formula & system & theory & remark & transition-state energy relative to the adsorbed state [eV] \\
\hline
Si(110), with one H on each top Si atom & reaction Si-H* + Hf(NEtMe)4 → Si-NEtMe* + HfH(NEtMe)3 (Hf(NEtMe)4 = tetrakis(ethylmethylamido)hafnium), 1.25 nm² cell & rev-vdW-DF2//r²SCAN+rVV10 & r2SCAN+rVV10 missed its lab check on barriers; crowded by its periodic images; from a constrained structure, not a true saddle & 1.47 \\